DFT (PBEsol) gives MgZnPbSnSe4 (space group P2/m) a heat of formation of -0.62 eV/atom. r²SCANh gives ZnSiO3 ilmenite (-2.25% uniaxial deformation along [1-100]) a calculated E_g of 5.70 eV.